Simulation summary

## AgIr(SO4)2 (C2/m)
G₀W₀@r2SCAN results
minimum direct band gap Eg (G0W0 on r2SCAN): 4.30 eV
difference between the direct and fundamental band gaps (G0W0 from r2SCAN): 0.01 eV

## Hg4BrCl (R3m), start: r²SCAN
G₀W₀@r2SCAN results
minimum direct band gap Eg (G0W0 on r2SCAN): 1.93 eV
difference between the direct and fundamental band gaps (G0W0 from r2SCAN): 0.09 eV

## Zr3Ir3BiSb2 (P3m1), start: r²SCAN
G₀W₀@r2SCAN results
minimum direct band gap Eg (G0W0 on r2SCAN): 1.58 eV
difference between the direct and fundamental band gaps (G0W0 from r2SCAN): 0.00 eV

## LiAl(CN2)2 (C2/m), start: r²SCAN
G₀W₀@r2SCAN results
minimum direct band gap Eg (G0W0 on r2SCAN): 6.50 eV
difference between the direct and fundamental band gaps (G0W0 from r2SCAN): 0.37 eV

## Ba2RhTaSe6 (P-3m1), start: r²SCAN
G₀W₀@r2SCAN results
minimum direct band gap Eg (G0W0 on r2SCAN): 1.19 eV
difference between the direct and fundamental band gaps (G0W0 from r2SCAN): 0.00 eV

## CdSc2S4 (Fd-3m)
G₀W₀@r2SCAN results
minimum direct band gap Eg (G0W0 on r2SCAN): 2.45 eV
difference between the direct and fundamental band gaps (G0W0 from r2SCAN): 0.00 eV
experiment: optical gap = 2.3 eV (spinel, optical absorption)

## beta-TeO3, start: r²SCAN
G₀W₀@r2SCAN results
minimum direct band gap Eg (G0W0 on r2SCAN): 3.39 eV
difference between the direct and fundamental band gaps (G0W0 from r2SCAN): 0.02 eV

## Li2ZrTeO6 (R3), start: r²SCAN
G₀W₀@r2SCAN results
minimum direct band gap Eg (G0W0 on r2SCAN): 5.99 eV
difference between the direct and fundamental band gaps (G0W0 from r2SCAN): 0.36 eV